formula, symmetry, functional, remark, result
Sn2NiF6, #147, r²SCAN+U+rVV10, -, pressure coefficient of the band gap dE_g/dP -28.3 meV/GPa; calculated volumetric deformation potential of the energy gap 0.81 eV; calculated V(∂Eg^dir/∂V) 0.81 eV; d ln μ/d ln V of the magnetic moment μ 0.00; bulk modulus (K) 28.7 GPa
Sr2PdCmO6, #14, r²SCAN, -, Sr 4d contribution to N(EF) in states per eV per Sr atom 0.017; Pd 4d contribution to N(EF) in states per eV per Pd atom 0.34; curium 6d projected DOS at the Fermi energy per eV per curium atom 0.015; curium 5f projected DOS at the Fermi energy per eV per curium atom 1.57; O 2p contribution to N(EF) in states per eV per O atom 0.31
Zn8Y, #139, r²SCAN, -, real relative permittivity (n² − k²) at 633 nm -24; imaginary part of the dielectric function at 633 nm 27
o-Ni4B3, -, r²SCAN, "metallic, and in good metals electrons carry most of the heat", ratio of bulk to shear moduli (K/G) 2.35; speed of longitudinal sound waves 7.50 km/s; sound velocity vT (shear mode) 3.91 km/s; Debye velocity 4.38 km/s; Debye temperature TD 646 K; minimum lattice contribution to the thermal conductivity 2.1 W/m-K